Calculated properties

- orthorhombic BiCd₂PO₆ (space group Cmc2₁): LDA calculated smallest direct gap 2.558 eV
- C26H18Se2 (space group P-1), at 2 GPa: HSE06+D3(BJ) (remark: doubtful: the cell isn't fully relaxed) electron effective mass 5.25 electron masses
- Ni12AlP3 (space group P4/mmm), +0.8% biaxial strain in the (100) plane: r²SCAN lattice constant c 14.00 Å, density 8.113 g/cm³, mean distance to the nearest neighbour 2.407 Å, shortest distance from Ni to its first shell of neighbours 2.353 Å, longest distance from Ni to its first shell of neighbours 2.547 Å, strain normal to the (100) plane -0.875 %
- ScPtCo2 (space group P4/mmm), spins up-up-down-down: HSE06 (remark: doubtful: the cells may be in different spin or electronic states, so their differences needn't come from the stated change) density of states within about 0.4 eV of the Fermi level 0.315 states/eV per atom, energy relative to the parallel start 74.70 meV per Co atom
- monoclinic Ag₇Pt₃ (space group C2/m), +0.75% equibiaxial strain in (001): PET-OMAD-S (machine-learned potential) volume 16 Å³ per atom
- rhombohedral C₃I₃Sb₃ (space group R3̄c), P = 3 GPa: rVV10 electron effective mass 0.51 electron masses
- MgSc5Ni3Ag3 (space group Imm2): r²SCAN density of states within about 0.4 eV of the Fermi level 0.646 states/eV per atom
- trigonal Al₂LaScO₆ (space group P3̄m1): SevenNet-l3i5+D3(BJ) (machine-learned potential) bulk modulus 163 GPa
- orthorhombic Ni₄PtFe₃ (space group Pmmm): SCAN calculated band gap 0.0 eV
- orthorhombic Zr₂NbC₂ (space group Immm): r²SCAN elastic Debye temperature 521.2 K
- Co2B (space group I4/mcm), -1% uniaxial strain along [110]: HSE12s (remark: doubtful: the cell isn't fully relaxed) calculated band gap 0.0 eV; vs experiment: unstrained Co2B (I4/mcm): band gap = 0 eV (a metal, no gap)
- tetragonal Au₂USi₂ (space group P4/nmm): BEEF-vdW (remark: not the ground state) volume 19 Å³ per atom